Compound & Space group & Method & Result \\
\hline
Ni2Ir11CdSn12Bi2 & P-3m1 & r2SCAN & total magnetic moment per atom 0.00 μB per atom \\
Ni$_{15}$MgLa$_{47}$N & Cm, #8 & r2SCAN & theoretical VBM–CBM gap 0.00 eV \\